Computed values

[DFT (r2SCAN)] Rh6VO4(PO4)5 (space group Amm2): mean LO-phonon energy E_LO = 96 meV, ε_∞ (polaron model input) = 5.27, static dielectric constant ε_0 in the Fröhlich polaron model = 8.1
[hybrid DFT (HSE06)] ZnBeS2 (space group P-4m2): calculated E_g = 4.1 eV
[r2SCAN+U] Co4Mn5O10 (space group Cc): compression modulus = 143 GPa
[DFT (PBEsol)] MgHfNbN3 (space group Imm2): E_f = -1.4 eV atom⁻¹
[r2SCAN+rVV10] LiMg6Ga2AlTe9 (space group Cm): modulus of elasticity in shear = 14 GPa, E-modulus = 37 GPa
[r2SCAN+rVV10] Mg4HgTe5 (space group P63mc): E_f = -0.8 eV atom⁻¹
[DFT (r2SCAN)] LaAsO (space group C2/m): ρ_calc = 6.02 g/cc, energy relative to the most stable decomposition products = 174 meV/atom, cohesive energy = 5.57 eV atom⁻¹, electronic DOS g(E_F) = 0.26 per eV per atom
[r2SCAN+rVV10] CdAs4 (space group P21/c): average volume per atom = 24 Å³ per atom
[DFT (r2SCAN)] DyFe2B6 (space group Immm): modulus of elasticity in shear = 170 GPa, E-modulus = 403 GPa
[TASK] LiBSe2 (space group I-42d): calculated E_g = 3.2 eV
[r2SCAN, an upper bound] Bi4MoTeO12 (space group P21): energy gain from the polar distortion = 3.1 meV/atom, polarisation reversal barrier = 3.1 meV/atom
[Meep, on r2SCAN with the gap of HSE06] sillenite-type Bi12SiO20: WGP ER (λ = 248 nm) = 19.8 dB, TM transmittance of the wire-grid polarizer at 248 nm = 47 %
[DFT (r2SCAN)] Zn2SnSiN4 (space group Pc): vertical energy gap from the conduction band edge to the next band up = 2.30 eV, minimum energy spacing between the highest and second-highest valence bands near the band edge = 0.04 eV, effective hole mass m_h* along the direction of smallest mass = 0.85 mₑ, hole effective mass in the heaviest direction = 1.70 mₑ, magnitude of the exchange splitting of the valence band edge = 0.00 eV, splitting between the top two valence bands at the VBM = 0.44 eV
[r2SCAN, of the electrons alone, at long wavelengths] BaZnSnS4 (space group Ama2): Δn = 0.192, n = 2.213
[DFT (r2SCAN)] (101) Ta2Ru4ZnSn surface (space group I41/amd): workfunction = 4.2 eV
[DFT (r2SCAN)] TaON (space group I41md): modulus of elasticity in shear = 73 GPa, E-modulus = 198 GPa